r2SCAN+SOC gives cubic Au$_2$TiAl (Fm$\bar{3}$m) (r2SCAN structure) (remark: the lattice has imaginary phonons at 295 K in one or more functionals) a ρλ at constant λ of 13.6 ×10⁻¹⁶ Ω m².